First-principles data

MACE-MPA-0 (machine-learned potential) predicts that V<sub>2</sub>CoGa [No. 40] has a K<sub>0</sub> of 158 GPa.